Sc5GeS4, (110) surface slab, about 12 Å thick ({210} on the underlying cubic axes), with In for the outermost Sc / optB88-vdW / density of states within about 0.2 eV of the Fermi energy: 0.240 states/eV per atom
ScAuAg, (110) surface slab, about 7 Å thick, with Cu for the outermost Ag / HSE06 / density of states within about 0.2 eV of the Fermi energy: 0.554 states/eV per atom
NiBi4 (P4/nbm, tetragonal), (100)-oriented surface, 6.5 Å film / LDA / density of states within about 0.2 eV of the Fermi energy: 0.625 states/eV per atom
Mg2Sc6N (Fm-3m, cubic) / GAM / density of states within about 0.2 eV of the Fermi energy: 0.949 states/eV per atom
NbAu2 (P6/mmm, hexagonal), (10-10)-oriented surface, 16.0 Å film / TASK / density of states within about 0.2 eV of the Fermi energy: 0.579 states/eV per atom
Ba5Ca (P4/mmm, tetragonal), (101)-oriented surface, 13.7 Å film / vdW-DF-cx / density of states within about 0.2 eV of the Fermi energy: 0.970 states/eV per atom
Ir2Al8Ge (C2/m, monoclinic), (010)-oriented surface, 21.4 Å film / rev-vdW-DF2 / density of states within about 0.2 eV of the Fermi energy: 0.295 states/eV per atom
LaZn3Si (I4mm), (100) surface, 8.3 Å film / r²SCAN / density of states within about 0.2 eV of the Fermi energy: 0.588 states/eV per atom
HfNi2Si2 (P4/nmm, tetragonal), (100)-oriented surface, 3.7 Å film / GGA-PBEsol (remark: doubtful) / density of states within about 0.2 eV of the Fermi energy: 0.648 states/eV per atom
CaMgYZn (P4mm, tetragonal), (110)-oriented surface, 7.6 Å film / r2SCAN+SOC / density of states within about 0.2 eV of the Fermi energy: 0.876 states/eV per atom
NbWMo, (110) film, about 8 Å thick ({10-10} on the underlying hexagonal axes), with Co for the outermost W / r²SCAN / density of states within about 0.2 eV of the Fermi energy: 0.914 states/eV per atom
LiYbPb (P-6m2, hexagonal) / r2SCAN+rVV10 / density of states within about 0.2 eV of the Fermi energy: 6.256 states/eV per atom
InGa2Sn (P4/nmm), (100) surface, 9.8 Å film / GGA-PBEsol / density of states within about 0.2 eV of the Fermi energy: 0.509 states/eV per atom
HfAu4Ga (Cmmm, orthorhombic), (100)-oriented surface, 4.9 Å film / r2SCAN+SOC / density of states within about 0.2 eV of the Fermi energy: 0.613 states/eV per atom
Mg3Y2 (P4/mmm), (110) surface, 10.5 Å film / HSEsol / density of states within about 0.2 eV of the Fermi energy: 0.814 states/eV per atom
titanium monosilicide (Cmcm, orthorhombic), (010)-oriented surface, 18.6 Å film / r²SCAN / density of states within about 0.2 eV of the Fermi energy: 0.650 states/eV per atom